Computed values

YNbF6 in R-3m was studied in DFT (r2SCAN), where its net spin moment equals 0.00 μB per atom.
Within r2SCAN+rVV10, C14 NbMn2 is found to have a net spin moment of 0.00 μB per atom.
Within DFT (r2SCAN), wurtzite MnN (remark: the magnetic order is undecided) is found to have a net spin moment of 0.00 μB per atom.
La2FeTe4 in Pbam was studied in r2SCAN+rVV10, where its net spin moment equals 0.00 μB per atom.
ordered ZnTe0.5S0.5 in I4/mmm was studied in r2SCAN+rVV10, where its net spin moment equals 0.00 μB per atom.
Within DFT (r2SCAN), Sc2Mn3Ni in R-3m is found to have a net spin moment of 0.00 μB per atom.
Within r2SCAN+U, Cu3O2 in I41/amd is found to have a net spin moment of 0.00 μB per atom.
KTlBr4 in Pnna was studied in r2SCAN+rVV10, where its net spin moment equals 0.00 μB per atom.
LuMnCoSi2 in P4/nmm was studied in DFT (r2SCAN) (remark: the magnetic order is undecided), where its net spin moment equals 0.42 μB per atom.
CoNi2Cu2 in R-3m was studied in DFT (r2SCAN) (remark: the magnetic order is undecided), where its net spin moment equals 0.65 μB per atom.
Within DFT (r2SCAN), SrO2 in I4/m is found to have a net spin moment of 0.00 μB per atom.
ZnGa2O2 in P21/c was studied in r2SCAN+rVV10, where its net spin moment equals 0.00 μB per atom.
Within DFT (r2SCAN), Mn3Al2Sn5Si4 in P4/mmm is found to have a net spin moment of 0.00 μB per atom.
Within r2SCAN+rVV10, PdTa2O7 in Pnna is found to have a net spin moment of 0.00 μB per atom.
Within DFT (r2SCAN), YPt4In in C2/m is found to have a net spin moment of 0.00 μB per atom.
SnMo2Se5 in P-1 was studied in r2SCAN+rVV10, where its net spin moment equals 0.00 μB per atom.
Cu3SF in P1 was studied in r2SCAN+rVV10, where its net spin moment equals 0.01 μB per atom.
Within optB86b-vdW, ordered InSe0.5S0.5 in P3m1 is found to have a net spin moment of 0.00 μB per atom.
Within HSE06+D3, CuPI5 in P21 is found to have a net spin moment of 0.00 μB per atom.
Within DFT (r2SCAN), InNbO3 in P-1 is found to have a net spin moment of 0.00 μB per atom.
KCuNiF6 in P4/nmm was studied in r2SCAN+U, where its net spin moment equals 0.00 μB per atom.
Within r2SCAN+U, rutile-type CoF2 is found to have a net spin moment of 0.00 μB per atom.
Mg10Mn2V3O15 in Cm was studied in r2SCAN+U, where its net spin moment equals 0.00 μB per atom.
PdZrO3 in P21/m was studied in DFT (r2SCAN), where its net spin moment equals 0.00 μB per atom.
Cu4MgO5 in I4/m was studied in DFT (r2SCAN), where its net spin moment equals 0.00 μB per atom.
Within r2SCAN+rVV10, AgO in P42/mmc is found to have a net spin moment of 0.00 μB per atom.
CoHf2O5 in Cmc21 was studied in r2SCAN+U, where its net spin moment equals 0.00 μB per atom.
Within DFT (r2SCAN), V3WN4 in P-6m2 is found to have a net spin moment of 0.00 μB per atom.
Within DFT (r2SCAN), LiCo2O4 in Fd-3m is found to have a net spin moment of 0.14 μB per atom.
Within DFT (r2SCAN), La6Gd2O11 in P63/mmc is found to have a net spin moment of 0.00 μB per atom.
Sc2GeSe5 in R-3m was studied in r2SCAN+rVV10, where its net spin moment equals 0.00 μB per atom.
La7B in Pmm2 was studied in DFT (r2SCAN) (remark: the magnetic order is undecided), where its net spin moment equals 0.01 μB per atom.